Simulation summary

RPBE at r²SCAN's lattice run on 4H-carborundum (space group P6₃mc), P(Si)-V(Si), 4H polytype, charge state 0, point group Cs (remark: the ground state's spin is unsure) finished: mean distance from P to 2 C neighbours (for the defect's P) = 1.795 Å